According to DFT (r2SCAN), BaLaTe2 (space group R-3m) has a formation enthalpy of -2.0 eV atom⁻¹.

At the hybrid DFT (HSE06) level, FrInSe2 (francium indium selenide) (space group R-3m, no. 166) shows a theoretical electronic band gap of 1.7 eV.